Computed values

Q: What does DFT-HSE06 give for Sr8O7 (Fm-3m)?
A: The calculated least direct gap is 1.74 eV.

Task: estimate the DFT-r2SCAN result for the (0001) surface plane of Sc5Ge3 (P6_3/mcm, No. 193).
Answer: surface energy 1.36 J/m²

Task: estimate the DFT-HSE06 result for Ba2Te3Se3 (Cm, No. 8).
Answer: calculated least direct gap 1.73 eV and calculated band gap with spin-orbit coupling 1.66 eV

Q: What does r2SCAN+rVV10 give for the (112) surface of ThZrBi (I4/mmm)?
A: The work function is 3.60 eV.

Task: estimate the DFT-PBEsol result for TlNbO3 (P4mm).
Answer: calculated band gap 1.40 eV

Q: What does DFT-r2SCAN give for CaIn2O4 (Fd-3m, No. 227)?
A: The net moment is 0.00 μB per atom.

Task: estimate the DFT-r2SCAN result for Y2CoIn (Cmcm, No. 63).
Answer: net moment 0.00 μB per atom

Q: What does DFT-r2SCAN give for KMo2O4 (C2/c, No. 15)?
A: The density is 5.19 g/cm³, the energy above competing phases is 9 meV/atom and the cohesive energy is 5.42 eV/atom.